Simulation summary

BN (F-43m, No. 216), boron monovacancy neighboring nitrogen-site carbon, q = 0, S = 1, approx. C3v by r2SCAN on HSE06 geometries => total boron spin population -0.04 electrons, total carbon spin population -0.08 electrons, total nitrogen spin population 2.13 electrons
zircon-type HfSiO4, hafnium-site yttrium neighboring silicon-site boron, Q = -1, S = 1/2, point group ~Cs by DFT-HSE06 => total boron spin population -0.01 electrons, total hafnium spin population 0.00 electrons, total oxygen spin population 1.00 electrons, total silicon spin population 0.00 electrons, total yttrium spin population 0.01 electrons
4H-SiC, silicon-site magnesium neighboring carbon-site boron, 4H, charge state 0, S = 1/2, hexagonal Si and quasi-cubic C sites, approximately C1 symmetry by PBEsol on HSE06 geometries (remark: this charge is never the stable one) => total boron spin population 0.04 electrons, total carbon spin population 0.85 electrons, total magnesium spin population 0.03 electrons, total silicon spin population 0.08 electrons
alpha-quartz SiO2 (P3221), B on Si's site next to S on O's site, charge +2, spin 1/2, about C1 symmetry by DD-PBE0 on HSE06 geometries => total boron spin population 0.00 electrons, total oxygen spin population 0.26 electrons, total sulfur spin population 0.75 electrons, total silicon spin population 0.00 electrons